r2SCAN+rVV10 predicts that C6H15N3OP2 (P-3, no. 147) has a computed minimum direct band gap of 4.55 eV.
r²SCAN predicts that intermetallic Hf2ZrMo (P4/mmm, no. 123) has a zz component of the Hf electric-field-gradient tensor in its principal axis system of 7.92 ×10²¹ V/m², an EFG asymmetry parameter η at the Hf site of 0.00, a magnitude of CQ(Hf) of 645 MHz, a position of the highest-frequency peak in the hafnium NQR spectrum of 138 MHz, a zz component of the Zr electric-field-gradient tensor in its principal axis system of -2.13 ×10²¹ V/m² and an EFG asymmetry parameter η at the Zr site of 0.00.